Relaxed structures from a DFT study of the reaction O-Fe(iPr-amd)* + H2 → O-FeH* + HiPr-amd (co-reactant's ligand exchange; following O-H* + Fe(iPr-amd)2 → O-Fe(iPr-amd)* + HiPr-amd; the grafted Fe is bonded to one O and one OH of the surface; iPr-amd = N,N'-diisopropylacetamidinato) on α-cristobalite SiO2(101) with 4.9 single silanols per nm²

They can include metastable forms and reference structures, such as a clean host or a free molecule. Learned potentials proposed many of the starting structures, and made any amorphous part.

A slab (C8FeH32N2O64Si32), relaxed in r2SCAN+rVV10 with the first 40 atoms held:
139
Lattice="12.8567 0 0 -2.0524 12.6918 0 0 0 25" pbc="T T F"
H 7.08 2.814 6
H 3.353 5.987 6
H -0.375 9.16 6
H 8.755 12.333 6
H 1.73 0.184 6.474
H 10.859 3.357 6.474
H 7.132 6.53 6.474
H 3.405 9.703 6.474
O 5.86 1.102 7.332
O 2.133 4.275 7.332
O 11.262 7.448 7.332
O 7.535 10.621 7.332
Si 6.589 2.542 7.355
Si 2.862 5.715 7.355
Si -0.866 8.888 7.355
Si 8.264 12.061 7.355
Si 2.254 0.295 7.843
O 9.267 0.518 7.774
Si 11.383 3.467 7.843
O 5.539 3.691 7.774
Si 7.656 6.64 7.843
O 1.812 6.864 7.774
Si 3.929 9.813 7.843
O 10.941 10.037 7.774
O 0 2.816 7.898
O 9.129 5.989 7.898
O 5.402 9.162 7.898
O 1.675 12.335 7.898
Si 5.232 0.017 8.345
O 2.383 1.84 8.29
Si 1.505 3.19 8.345
O 11.512 5.013 8.29
Si 10.634 6.363 8.345
O 7.785 8.186 8.29
Si 6.907 9.536 8.345
O 4.058 11.358 8.29
O 7.806 2.577 8.414
O 4.078 5.75 8.414
O 0.351 8.923 8.414
O 9.481 12.096 8.414
Si 9.104 1.72 8.846
O 10.408 2.673 8.866
Si 5.38 4.895 8.851
O 6.683 5.848 8.863
Si 1.649 8.067 8.858
O 2.957 9.015 8.861
Si 10.778 11.235 8.854
O -0.78 12.197 8.862
O 5.284 0.639 9.839
O 1.501 3.791 9.844
O 10.655 7.009 9.822
O 6.935 10.18 9.82
O 8.891 1.142 10.338
O 10.56 10.658 10.345
O 5.203 4.338 10.358
O 1.451 7.509 10.36
O 1.674 11.665 11.137
Si 4.526 0.362 11.237
O 9.227 5.321 11.228
O 5.471 8.5 11.215
Si 6.249 9.919 11.248
O 0.008 2.188 11.334
Si 0.84 3.58 11.296
Si 9.981 6.757 11.259
O 3.571 1.629 11.552
O -0.139 4.818 11.624
O 8.938 7.943 11.594
O 5.215 11.124 11.561
Si 9.348 1.336 11.874
Si 5.669 4.552 11.895
Si 1.915 7.762 11.897
Si 11.055 10.835 11.88
O 10.801 0.68 12.123
O 3.382 7.122 12.134
O -0.34 10.222 12.092
O 7.146 3.957 12.155
O 9.496 2.895 12.268
O 5.753 6.111 12.302
O 2.036 9.315 12.277
O -1.725 12.406 12.274
Si 12.343 1.079 12.389
O 2.011 3.564 12.414
Si 8.703 4.298 12.375
O 11.132 6.789 12.394
Si 4.924 7.496 12.374
O 7.399 9.946 12.383
Si 1.19 10.711 12.407
O 5.643 0.318 12.453
Si 3.366 2.734 12.719
Si 8.715 9.073 12.739
Si 4.997 12.208 12.737
O 8.256 0.584 12.804
O 4.626 3.734 12.82
Si -0.386 5.956 12.753
O 0.871 6.957 12.846
O 9.991 10.057 12.828
O 8.964 4.981 13.834
O 5.132 8.23 13.817
O 1.409 11.485 13.752
O -0.266 1.758 13.861
H 9.886 4.976 14.134
O 3.235 1.985 14.163
O -0.751 5.243 14.177
H 6.035 8.231 14.163
O 8.353 8.354 14.156
H 4.687 10.515 14.177
O 4.797 11.476 14.174
H 2.39 1.558 14.349
H 6.93 2.448 14.339
H 8.728 7.482 14.321
H -0.249 4.459 14.419
Fe 4.708 0.099 14.487
H 12.376 1.219 14.628
C 6.768 2.388 15.421
H 5.305 3.984 15.47
H 6.989 4.534 15.471
H -0.366 12.438 15.513
N 5.771 1.344 15.576
H 8.435 1.032 15.678
H 8.874 2.752 15.776
C 6.303 3.779 15.86
C 8.116 2.01 16.042
H 0.989 10.394 16.138
N 4.202 0.078 16.348
C 1.774 0.119 16.54
H 1.755 1.212 16.539
C 5.054 1.052 16.657
H 6.278 3.884 16.946
H 8.057 1.964 17.132
C 1.039 12.295 17.135
H -1.138 12.451 17.112
C 1.045 10.769 17.161
H 1.966 10.399 17.613
H 0.196 10.381 17.729
C 5.147 1.691 18.012
H 4.422 2.503 18.108
H 6.137 2.105 18.184
H 1.119 12.672 18.163
H 4.938 0.96 18.793

A slab (C8FeH32N2O64Si32, net moment 4 μB), relaxed in r2SCAN+rVV10 with the first 40 atoms held:
139
Lattice="12.8567 0 0 -2.0524 12.6918 0 0 0 25" pbc="T T F"
H 7.08 2.814 6
H 3.353 5.987 6
H -0.375 9.16 6
H 8.755 12.333 6
H 1.73 0.184 6.474
H 10.859 3.357 6.474
H 7.132 6.53 6.474
H 3.405 9.703 6.474
O 5.86 1.102 7.332
O 2.133 4.275 7.332
O 11.262 7.448 7.332
O 7.535 10.621 7.332
Si 6.589 2.542 7.355
Si 2.862 5.715 7.355
Si -0.866 8.888 7.355
Si 8.264 12.061 7.355
Si 2.254 0.295 7.843
O 9.267 0.518 7.774
Si 11.383 3.467 7.843
O 5.539 3.691 7.774
Si 7.656 6.64 7.843
O 1.812 6.864 7.774
Si 3.929 9.813 7.843
O 10.941 10.037 7.774
O 0 2.816 7.898
O 9.129 5.989 7.898
O 5.402 9.162 7.898
O 1.675 12.335 7.898
Si 5.232 0.017 8.345
O 2.383 1.84 8.29
Si 1.505 3.19 8.345
O 11.512 5.013 8.29
Si 10.634 6.363 8.345
O 7.785 8.186 8.29
Si 6.907 9.536 8.345
O 4.058 11.358 8.29
O 7.806 2.577 8.414
O 4.078 5.75 8.414
O 0.351 8.923 8.414
O 9.481 12.096 8.414
Si 9.105 1.719 8.848
O 10.408 2.674 8.866
Si 5.38 4.894 8.854
O 6.682 5.848 8.864
Si 1.65 8.067 8.857
O 2.956 9.017 8.861
Si 10.778 11.236 8.853
O -0.779 12.196 8.863
O 5.271 0.648 9.832
O 1.504 3.811 9.834
O 10.657 7.007 9.823
O 6.928 10.179 9.821
O 8.906 1.141 10.342
O 10.56 10.659 10.344
O 5.207 4.333 10.363
O 1.455 7.507 10.359
O 9.213 5.334 11.232
O 5.474 8.51 11.233
O 1.708 11.686 11.199
Si 4.566 0.386 11.259
O 0.04 2.192 11.325
Si 0.841 3.6 11.282
Si 9.977 6.764 11.259
Si 6.25 9.932 11.257
O 3.584 1.639 11.573
O -0.157 4.822 11.611
O 8.944 7.958 11.59
O 5.223 11.137 11.578
Si 9.368 1.344 11.877
Si 5.675 4.547 11.901
Si 1.923 7.751 11.896
Si 11.062 10.839 11.875
O 10.829 0.702 12.128
O 3.389 7.113 12.134
O -0.33 10.225 12.075
O 7.148 3.948 12.171
O 9.513 2.908 12.254
O 5.76 6.108 12.297
O 2.044 9.304 12.281
O -1.704 12.41 12.268
O 5.706 0.379 12.428
Si 12.373 1.088 12.383
O 2.018 3.612 12.393
Si 8.705 4.3 12.377
O 11.129 6.795 12.395
Si 4.931 7.493 12.381
O 7.411 9.958 12.383
Si 1.198 10.693 12.413
Si 3.353 2.758 12.714
Si -0.392 5.957 12.748
Si 8.723 9.083 12.739
O 8.297 0.59 12.819
O 4.628 3.735 12.835
O 0.874 6.949 12.841
O 10.004 10.064 12.83
Si 5.015 12.232 12.756
O 8.973 4.976 13.838
O 5.13 8.207 13.833
O 1.393 11.414 13.801
O -0.209 1.772 13.853
H 9.894 4.97 14.136
O 3.101 2.011 14.153
O -0.75 5.237 14.17
H 6.035 8.224 14.175
O 8.364 8.362 14.155
H 4.709 10.553 14.202
O 4.862 11.505 14.195
H 8.744 7.494 14.323
H 2.172 1.872 14.38
H 6.787 2.166 14.447
H -0.257 4.443 14.398
H 12.381 1.26 14.623
Fe 4.307 0.121 14.713
H 7.064 4.325 15.336
H 5.335 3.964 15.447
C 6.625 2.221 15.53
N 5.52 1.305 15.769
C 6.321 3.694 15.828
H 8.157 0.736 15.891
H 8.756 2.409 15.857
H 1.236 0.129 16
C 7.933 1.764 16.18
N 3.757 0.381 16.723
H 1.442 1.759 16.694
C 1.367 0.694 16.93
C 4.753 1.237 16.869
H 6.354 3.921 16.894
H 0.351 10.826 17.085
H 7.88 1.809 17.27
C 2.647 0.206 17.621
H 0.486 0.538 17.558
C 0.465 11.423 17.993
C 4.975 2.035 18.124
H 4.402 2.966 18.099
H 6.023 2.292 18.247
H 2.775 0.793 18.541
H 1.363 11.08 18.509
H -0.399 11.247 18.638
H 4.655 1.469 18.998

A slab (C8FeH32N2O64Si32, net moment 4 μB), relaxed in r2SCAN+rVV10 with the first 40 atoms held:
139
Lattice="12.8567 0 0 -2.0524 12.6918 0 0 0 25" pbc="T T F"
H 7.08 2.814 6
H 3.353 5.987 6
H -0.375 9.16 6
H 8.755 12.333 6
H 1.73 0.184 6.474
H 10.859 3.357 6.474
H 7.132 6.53 6.474
H 3.405 9.703 6.474
O 5.86 1.102 7.332
O 2.133 4.275 7.332
O 11.262 7.448 7.332
O 7.535 10.621 7.332
Si 6.589 2.542 7.355
Si 2.862 5.715 7.355
Si -0.866 8.888 7.355
Si 8.264 12.061 7.355
Si 2.254 0.295 7.843
O 9.267 0.518 7.774
Si 11.383 3.467 7.843
O 5.539 3.691 7.774
Si 7.656 6.64 7.843
O 1.812 6.864 7.774
Si 3.929 9.813 7.843
O 10.941 10.037 7.774
O 0 2.816 7.898
O 9.129 5.989 7.898
O 5.402 9.162 7.898
O 1.675 12.335 7.898
Si 5.232 0.017 8.345
O 2.383 1.84 8.29
Si 1.505 3.19 8.345
O 11.512 5.013 8.29
Si 10.634 6.363 8.345
O 7.785 8.186 8.29
Si 6.907 9.536 8.345
O 4.058 11.358 8.29
O 7.806 2.577 8.414
O 4.078 5.75 8.414
O 0.351 8.923 8.414
O 9.481 12.096 8.414
Si 9.105 1.719 8.848
O 10.409 2.674 8.865
Si 5.38 4.894 8.854
O 6.682 5.848 8.864
Si 1.65 8.067 8.857
O 2.956 9.017 8.861
Si 10.777 11.236 8.852
O -0.779 12.196 8.864
O 5.272 0.645 9.833
O 1.503 3.813 9.832
O 10.657 7.008 9.822
O 6.927 10.18 9.821
O 8.908 1.141 10.342
O 10.558 10.658 10.343
O 5.209 4.332 10.363
O 1.455 7.508 10.36
O 9.213 5.336 11.233
O 5.475 8.512 11.237
O 1.708 11.686 11.206
Si 4.57 0.385 11.262
O 0.044 2.193 11.325
Si 0.841 3.602 11.281
Si 9.977 6.766 11.258
Si 6.25 9.935 11.259
O 3.589 1.64 11.571
O -0.158 4.822 11.612
O 8.945 7.959 11.59
O 5.225 11.14 11.581
Si 9.372 1.346 11.876
Si 5.677 4.547 11.901
Si 1.924 7.751 11.897
Si 11.063 10.836 11.873
O 10.834 0.704 12.126
O 3.39 7.113 12.134
O -0.33 10.22 12.068
O 7.15 3.947 12.173
O 9.518 2.911 12.253
O 5.762 6.108 12.294
O 2.044 9.303 12.285
O -1.701 12.407 12.264
O 5.709 0.379 12.431
Si 12.378 1.086 12.382
O 2.021 3.617 12.389
Si 8.707 4.301 12.378
O 11.129 6.797 12.395
Si 4.932 7.492 12.382
O 7.413 9.96 12.383
Si 1.195 10.69 12.416
Si 3.354 2.761 12.709
Si -0.392 5.958 12.748
Si 8.723 9.084 12.739
O 8.301 0.596 12.82
O 4.63 3.736 12.837
O 0.875 6.947 12.841
O 10.006 10.064 12.831
Si 5.019 12.236 12.759
O 8.974 4.977 13.839
O 5.13 8.2 13.837
O 1.379 11.407 13.807
O -0.199 1.765 13.853
O 3.092 2.01 14.145
H 9.897 4.975 14.135
O -0.754 5.241 14.17
H 6.036 8.228 14.174
O 8.365 8.362 14.155
H 4.693 10.569 14.214
O 4.882 11.515 14.201
H 8.739 7.489 14.317
H 2.16 1.897 14.376
H -0.258 4.451 14.406
H 6.805 2.053 14.544
H 12.427 1.235 14.622
Fe 4.239 0.129 14.739
H 7.154 4.207 15.437
H 5.408 3.923 15.458
C 6.611 2.126 15.62
N 5.459 1.261 15.834
C 6.359 3.613 15.893
H 8.739 2.215 16.004
H -0.909 12.639 15.988
H 8.056 0.576 16.052
C 7.876 1.619 16.316
H 1.2 1.646 16.529
N 3.609 0.45 16.723
C 1.204 0.604 16.862
C 4.653 1.238 16.907
H 6.345 3.846 16.958
H 7.797 1.69 17.403
H 0.351 10.851 17.352
H 0.321 0.439 17.485
C 2.497 0.295 17.625
H 4.355 2.969 18.148
C 4.885 2.014 18.175
C 0.41 11.564 18.178
H 5.94 2.222 18.321
H 2.563 0.999 18.466
H 1.32 11.351 18.74
H -0.45 11.411 18.834
H 4.522 1.454 19.036

A slab (C8FeH32N2O64Si32), relaxed in r2SCAN+rVV10 with the first 40 atoms held:
139
Lattice="12.8567 0 0 -2.0524 12.6918 0 0 0 25" pbc="T T F"
H 7.08 2.814 6
H 3.353 5.987 6
H -0.375 9.16 6
H 8.755 12.333 6
H 1.73 0.184 6.474
H 10.859 3.357 6.474
H 7.132 6.53 6.474
H 3.405 9.703 6.474
O 5.86 1.102 7.332
O 2.133 4.275 7.332
O 11.262 7.448 7.332
O 7.535 10.621 7.332
Si 6.589 2.542 7.355
Si 2.862 5.715 7.355
Si -0.866 8.888 7.355
Si 8.264 12.061 7.355
Si 2.254 0.295 7.843
O 9.267 0.518 7.774
Si 11.383 3.467 7.843
O 5.539 3.691 7.774
Si 7.656 6.64 7.843
O 1.812 6.864 7.774
Si 3.929 9.813 7.843
O 10.941 10.037 7.774
O 0 2.816 7.898
O 9.129 5.989 7.898
O 5.402 9.162 7.898
O 1.675 12.335 7.898
Si 5.232 0.017 8.345
O 2.383 1.84 8.29
Si 1.505 3.19 8.345
O 11.512 5.013 8.29
Si 10.634 6.363 8.345
O 7.785 8.186 8.29
Si 6.907 9.536 8.345
O 4.058 11.358 8.29
O 7.806 2.577 8.414
O 4.078 5.75 8.414
O 0.351 8.923 8.414
O 9.481 12.096 8.414
Si 1.643 8.065 8.844
Si 9.104 1.718 8.861
O 10.407 2.674 8.862
Si 5.378 4.897 8.859
O 6.683 5.847 8.863
O 2.954 9.01 8.867
Si 10.783 11.239 8.852
O -0.776 12.198 8.862
O 5.24 0.627 9.839
O 1.524 3.837 9.821
O 10.636 7.001 9.826
O 7.01 10.129 9.838
O 1.36 7.488 10.325
O 8.902 1.163 10.362
O 5.179 4.398 10.386
O 10.623 10.665 10.355
O 0.037 2.163 11.195
Si 0.829 3.576 11.247
O 9.178 5.324 11.241
O 5.399 8.53 11.17
Si 6.218 9.935 11.221
Si 4.586 0.38 11.294
Si 9.953 6.747 11.259
O 1.688 11.681 11.267
O 5.268 11.204 11.425
O 3.604 1.627 11.621
O -0.196 4.78 11.579
O 8.924 7.954 11.588
Si 9.319 1.343 11.92
Si 5.608 4.608 11.937
Si 1.847 7.674 11.85
Si 11.04 10.891 11.904
O 3.323 7.038 11.994
O 10.82 0.787 12.155
O 7.076 4.011 12.201
O -0.358 10.286 12.24
O 9.404 2.91 12.324
Si 4.824 7.522 12.303
O 2.007 9.23 12.255
O -1.722 12.458 12.278
O 5.722 0.335 12.435
Si 12.37 1.155 12.36
O 1.976 3.577 12.385
Si 8.638 4.323 12.409
O 5.703 6.176 12.371
O 11.109 6.77 12.389
Si 1.209 10.635 12.417
O 7.301 9.857 12.459
Si -0.438 5.887 12.739
O 8.296 0.508 12.84
Si 3.319 2.751 12.751
O 0.832 6.887 12.831
Si 8.715 9.061 12.751
O 9.923 10.125 12.794
Si 5.001 12.129 12.767
O 4.547 3.8 12.851
O 4.895 8.344 13.737
O -0.225 1.883 13.8
O 8.884 5.055 13.847
H 4.221 9.044 13.811
O 1.532 11.263 13.883
O 4.791 11.166 14.001
H 0.687 1.838 14.123
O -0.785 5.142 14.143
H 2.473 11.266 14.126
O 2.961 2.041 14.173
H 9.791 5.036 14.183
H 8.502 7.389 14.238
O 8.504 8.354 14.195
H -0.465 4.239 14.255
H 8.553 12.132 14.31
H 3.405 1.215 14.388
Fe 6.296 9.868 14.52
C 8.45 12.059 15.397
H 9.008 0.929 15.527
H 10.68 1.515 15.474
H 10.152 10.729 15.565
N 7.484 10.99 15.586
H 10.565 12.452 15.628
C 10.025 0.74 15.877
C 9.835 11.702 15.942
N 6.021 9.628 16.423
H 4.393 8.443 16.589
C 6.874 10.617 16.704
H 10.041 0.825 16.964
H 9.848 11.664 17.033
H 3.693 10.793 17.058
C 4.982 9.068 17.27
C 4.025 10.114 17.845
H 6.195 7.39 17.898
C 7.069 11.243 18.055
H 8.098 11.566 18.19
H 6.428 12.122 18.152
C 5.526 8.126 18.345
H 3.146 9.627 18.274
H 4.493 10.704 18.633
H 4.706 7.597 18.834
H 6.812 10.549 18.85
H 6.08 8.661 19.118

A slab (C8FeH32N2O64Si32, net moment 4 μB), relaxed in r2SCAN+rVV10 with the first 40 atoms held:
139
Lattice="12.8567 0 0 -2.0524 12.6918 0 0 0 25" pbc="T T F"
H 7.08 2.814 6
H 3.353 5.987 6
H -0.375 9.16 6
H 8.755 12.333 6
H 1.73 0.184 6.474
H 10.859 3.357 6.474
H 7.132 6.53 6.474
H 3.405 9.703 6.474
O 5.86 1.102 7.332
O 2.133 4.275 7.332
O 11.262 7.448 7.332
O 7.535 10.621 7.332
Si 6.589 2.542 7.355
Si 2.862 5.715 7.355
Si -0.866 8.888 7.355
Si 8.264 12.061 7.355
Si 2.254 0.295 7.843
O 9.267 0.518 7.774
Si 11.383 3.467 7.843
O 5.539 3.691 7.774
Si 7.656 6.64 7.843
O 1.812 6.864 7.774
Si 3.929 9.813 7.843
O 10.941 10.037 7.774
O 0 2.816 7.898
O 9.129 5.989 7.898
O 5.402 9.162 7.898
O 1.675 12.335 7.898
Si 5.232 0.017 8.345
O 2.383 1.84 8.29
Si 1.505 3.19 8.345
O 11.512 5.013 8.29
Si 10.634 6.363 8.345
O 7.785 8.186 8.29
Si 6.907 9.536 8.345
O 4.058 11.358 8.29
O 7.806 2.577 8.414
O 4.078 5.75 8.414
O 0.351 8.923 8.414
O 9.481 12.096 8.414
Si 1.647 8.064 8.849
Si 9.105 1.72 8.858
O 10.408 2.675 8.861
Si 5.377 4.893 8.851
O 6.679 5.85 8.865
O 2.954 9.014 8.865
Si 10.784 11.239 8.853
O -0.776 12.199 8.861
O 5.235 0.66 9.821
O 1.519 3.838 9.821
O 10.649 7.015 9.817
O 6.949 10.122 9.849
O 1.421 7.476 10.337
O 8.915 1.174 10.364
O 5.176 4.336 10.355
O 10.626 10.672 10.357
O 0.011 2.21 11.229
O 9.124 5.397 11.22
Si 9.936 6.8 11.241
Si 4.558 0.435 11.264
Si 0.818 3.614 11.251
O 5.344 8.619 11.315
Si 6.221 9.99 11.279
O 1.696 11.721 11.255
O 8.932 8.03 11.539
O 5.302 11.285 11.504
O 3.548 1.664 11.572
O -0.191 4.835 11.565
Si 9.341 1.411 11.912
Si 5.614 4.564 11.896
Si 1.865 7.705 11.874
Si 11.045 10.918 11.905
O 3.328 7.063 12.126
O 10.814 0.809 12.188
O 7.085 3.976 12.176
O 2.006 9.271 12.218
O -0.348 10.33 12.242
O 9.469 2.989 12.26
O 5.713 6.14 12.267
O -1.72 12.491 12.256
O 5.706 0.462 12.393
Si 12.366 1.179 12.382
O 1.965 3.62 12.394
Si 8.634 4.361 12.375
O 11.082 6.798 12.383
Si 4.857 7.501 12.368
Si 1.221 10.672 12.406
O 7.334 9.909 12.476
Si 3.298 2.766 12.731
Si -0.452 5.934 12.729
O 4.55 3.789 12.836
O 0.808 6.944 12.834
Si 8.728 9.091 12.754
O 9.94 10.157 12.806
Si 4.986 12.291 12.768
O 8.278 0.66 12.859
O -0.229 1.873 13.838
O 8.862 5.082 13.824
O 5.104 8.192 13.844
O 1.556 11.31 13.864
O 2.953 2.032 14.144
O -0.798 5.179 14.13
H 8.606 7.328 14.123
H 2.495 11.286 14.118
O 4.72 11.436 14.075
H 0.687 1.837 14.151
H -0.466 4.281 14.246
H 9.768 5.058 14.165
O 8.591 8.293 14.155
H 3.388 1.193 14.334
H 8.639 12.152 14.531
H 5.044 7.636 14.628
Fe 6.004 10.155 14.658
H 10.823 12.002 15.234
H 10.284 10.335 15.453
C 8.697 11.829 15.576
N 7.663 10.807 15.673
C 10.144 11.359 15.799
H 6.722 6.723 15.91
H 9.42 0.729 16.197
H 11.141 1.159 16.246
C 10.42 0.359 16.432
N 6.25 9.325 16.486
C 7.385 10.013 16.696
H 4.776 7.979 16.822
H 10.451 11.422 16.844
C 6.616 6.917 16.98
C 5.776 8.174 17.235
H 6.161 6.04 17.446
H 7.624 7.027 17.384
H 10.451 0.108 17.496
H 9.137 10.449 17.869
C 8.205 9.904 17.951
H 8.431 8.864 18.184
C 5.55 8.401 18.733
H 7.638 10.31 18.791
H 5.044 9.352 18.902
H 4.921 7.603 19.135
H 6.481 8.397 19.299

A slab (C8FeH32N2O64Si32, net moment 4 μB), relaxed in r2SCAN+rVV10 with the first 40 atoms held:
139
Lattice="12.8567 0 0 -2.0524 12.6918 0 0 0 25" pbc="T T F"
H 7.08 2.814 6
H 3.353 5.987 6
H -0.375 9.16 6
H 8.755 12.333 6
H 1.73 0.184 6.474
H 10.859 3.357 6.474
H 7.132 6.53 6.474
H 3.405 9.703 6.474
O 5.86 1.102 7.332
O 2.133 4.275 7.332
O 11.262 7.448 7.332
O 7.535 10.621 7.332
Si 6.589 2.542 7.355
Si 2.862 5.715 7.355
Si -0.866 8.888 7.355
Si 8.264 12.061 7.355
Si 2.254 0.294 7.843
O 9.266 0.518 7.774
Si 11.383 3.467 7.843
O 5.539 3.691 7.774
Si 7.656 6.64 7.843
O 1.812 6.864 7.774
Si 3.929 9.813 7.843
O 10.942 10.037 7.774
O 0 2.816 7.898
O 9.129 5.989 7.898
O 5.402 9.162 7.898
O 1.675 12.335 7.898
Si 5.232 0.017 8.345
O 2.383 1.84 8.29
Si 1.505 3.19 8.345
O 11.512 5.013 8.29
Si 10.634 6.363 8.345
O 7.785 8.186 8.29
Si 6.907 9.536 8.345
O 4.058 11.358 8.29
O 7.806 2.577 8.414
O 4.078 5.75 8.414
O 0.351 8.923 8.414
O 9.48 12.096 8.414
Si 5.381 4.896 8.849
Si 9.107 1.719 8.852
O 10.407 2.676 8.865
O 6.681 5.852 8.862
Si 1.649 8.063 8.852
O 2.952 9.019 8.862
Si 10.779 11.236 8.854
O -0.777 12.194 8.863
O 5.222 0.655 9.831
O 1.522 3.821 9.829
O 10.654 7.007 9.823
O 6.928 10.191 9.819
O 1.461 7.449 10.333
O 10.573 10.655 10.346
O 8.926 1.144 10.355
O 5.215 4.336 10.354
O 9.196 5.351 11.243
O 5.448 8.537 11.214
Si 4.535 0.438 11.278
O 0.05 2.171 11.254
Si 0.842 3.585 11.268
Si 9.981 6.77 11.262
Si 6.251 9.941 11.253
O 1.695 11.725 11.279
O 3.569 1.679 11.639
O -0.176 4.802 11.585
O 8.958 7.974 11.593
O 5.23 11.147 11.6
Si 9.399 1.361 11.89
Si 5.672 4.577 11.888
Si 1.928 7.703 11.865
Si 11.073 10.853 11.878
O 3.401 7.088 12.132
O -0.327 10.218 12.1
O 10.86 0.749 12.169
O 7.133 3.954 12.181
O 2.054 9.269 12.177
O -1.672 12.423 12.244
O 9.5 2.926 12.264
O 5.803 6.145 12.257
O 5.729 0.456 12.391
Si 12.419 1.11 12.387
O 1.982 3.61 12.412
Si 8.689 4.315 12.386
O 11.135 6.788 12.395
Si 4.936 7.504 12.36
O 7.403 9.956 12.388
Si 1.214 10.641 12.416
Si -0.392 5.927 12.733
Si 8.731 9.099 12.739
Si 5.003 12.291 12.712
O 8.328 0.582 12.831
Si 3.339 2.808 12.79
O 4.597 3.828 12.824
O 0.878 6.919 12.822
O 10.001 10.091 12.83
O 5.157 8.223 13.813
O -0.193 1.77 13.858
O 8.949 4.986 13.852
O 1.473 11.207 13.866
H 9.871 4.976 14.148
H 0.707 1.701 14.205
O -0.747 5.201 14.151
H 6.064 8.185 14.15
O 8.372 8.375 14.156
H 4.851 10.625 14.226
O 4.661 11.572 14.163
O 3.072 2.181 14.25
H 6.465 2.308 14.285
H -0.322 4.355 14.332
H 8.764 7.512 14.324
H 3.861 1.866 14.772
Fe 2.628 12.112 14.99
H 6.74 4.433 15.244
C 6.386 2.315 15.377
H 5.038 4.022 15.487
H 7.985 0.864 15.613
H 8.527 2.547 15.553
N 5.325 1.339 15.656
C 6.058 3.759 15.769
C 7.745 1.881 15.925
H 6.184 3.938 16.837
H 0.585 10.428 16.768
C 4.844 1.043 16.873
N 2.129 12.583 16.875
H 1.491 0.019 16.954
H 7.77 1.918 17.017
C 1.048 10.615 17.741
H 2 10.081 17.772
C 1.983 0.168 17.917
C 1.261 12.11 17.936
H 4.395 2.813 17.972
H 2.132 1.241 18.058
C 4.99 1.906 18.09
H 6.025 2.214 18.225
H 0.397 10.21 18.516
H -0.733 12.499 18.706
H 1.74 12.262 18.914
H 4.658 1.389 18.987

A slab (C8FeH34N2O64Si32), relaxed in r2SCAN+rVV10 with the first 40 atoms held:
141
Lattice="12.8567 0 0 -2.0524 12.6918 0 0 0 27.5" pbc="T T F"
H 7.08 2.814 6
H 3.353 5.987 6
H -0.375 9.16 6
H 8.755 12.333 6
H 1.73 0.184 6.474
H 10.859 3.357 6.474
H 7.132 6.53 6.474
H 3.405 9.703 6.474
O 5.86 1.102 7.332
O 2.133 4.275 7.332
O 11.262 7.448 7.332
O 7.535 10.621 7.332
Si 6.589 2.542 7.355
Si 2.862 5.715 7.355
Si -0.866 8.888 7.355
Si 8.264 12.061 7.355
Si 2.254 0.294 7.843
O 9.266 0.518 7.774
Si 11.383 3.467 7.843
O 5.539 3.691 7.774
Si 7.656 6.64 7.843
O 1.812 6.864 7.774
Si 3.929 9.813 7.843
O 10.942 10.037 7.774
O 0 2.816 7.898
O 9.129 5.989 7.898
O 5.402 9.162 7.898
O 1.675 12.335 7.898
Si 5.232 0.017 8.345
O 2.383 1.84 8.29
Si 1.505 3.19 8.345
O 11.512 5.013 8.29
Si 10.634 6.363 8.345
O 7.785 8.186 8.29
Si 6.907 9.536 8.345
O 4.058 11.358 8.29
O 7.806 2.577 8.414
O 4.078 5.75 8.414
O 0.351 8.923 8.414
O 9.48 12.096 8.414
Si 9.107 1.72 8.848
Si 5.381 4.897 8.847
O 10.407 2.676 8.865
O 6.681 5.852 8.862
Si 1.649 8.063 8.853
O 2.953 9.017 8.862
Si 10.778 11.235 8.855
O -0.779 12.195 8.861
O 5.258 0.64 9.845
O 1.509 3.799 9.84
O 10.653 7.011 9.821
O 6.923 10.188 9.82
O 8.914 1.142 10.344
O 1.453 7.455 10.335
O 10.568 10.653 10.345
O 5.213 4.337 10.351
O 9.194 5.354 11.235
O 5.44 8.532 11.215
O 1.643 11.695 11.178
Si 4.502 0.391 11.25
O 0.001 2.171 11.276
Si 0.827 3.566 11.281
Si 9.977 6.774 11.258
Si 6.243 9.935 11.252
O 3.569 1.658 11.606
O -0.163 4.802 11.606
O 8.95 7.974 11.59
O 5.219 11.144 11.59
Si 9.369 1.365 11.88
Si 5.67 4.58 11.884
Si 1.918 7.718 11.867
Si 11.061 10.846 11.881
O 3.387 7.09 12.129
O -0.344 10.211 12.108
O 10.816 0.724 12.171
O 9.498 2.929 12.25
O 7.133 3.962 12.175
O 2.043 9.281 12.183
O -1.698 12.419 12.246
O 5.787 6.144 12.263
Si 12.373 1.094 12.396
O 1.974 3.556 12.422
Si 8.69 4.319 12.379
O 11.131 6.788 12.391
Si 4.921 7.504 12.364
O 7.391 9.953 12.388
Si 1.199 10.663 12.395
O 5.627 0.333 12.461
Si -0.395 5.937 12.74
Si 8.719 9.094 12.741
Si 4.997 12.254 12.733
O 8.252 0.629 12.802
Si 3.352 2.78 12.766
O 4.597 3.813 12.81
O 0.873 6.932 12.828
O 9.986 10.087 12.832
O 8.957 4.985 13.845
O 5.124 8.222 13.817
O 1.485 11.315 13.793
O -0.257 1.739 13.876
H 9.881 4.976 14.138
O 3.182 2.095 14.222
O -0.76 5.228 14.165
H 6.029 8.219 14.158
O 8.359 8.367 14.155
H 4.685 10.613 14.241
O 4.76 11.577 14.204
H 0.601 1.569 14.283
H 6.741 2.513 14.339
H 8.748 7.502 14.32
H -0.281 4.426 14.396
Fe 2.639 12.669 14.486
H 2.501 5.616 14.729
H 4.001 2.095 14.809
H 2.654 5.057 15.196
C 6.569 2.448 15.419
H 5.31 4.214 15.407
N 5.451 1.51 15.539
H 7.036 4.546 15.597
H 8.073 0.914 15.698
H 8.7 2.568 15.744
H -0.232 11.681 15.839
C 6.23 3.867 15.881
C 7.865 1.928 16.04
H 1.676 10.013 16.076
N 2.202 12.597 16.366
C 4.991 0.945 16.683
C -0.084 11.977 16.88
H 1.672 0.331 16.99
H 6.101 3.933 16.963
H 7.822 1.921 17.131
C 1.803 10.328 17.113
C 1.387 11.79 17.248
H 2.85 10.194 17.392
H -0.726 11.365 17.515
H 1.189 9.691 17.752
C 5.24 1.404 18.088
H 5.904 2.26 18.12
H 1.542 12.113 18.286
H 4.296 1.684 18.562
H 5.677 0.598 18.68
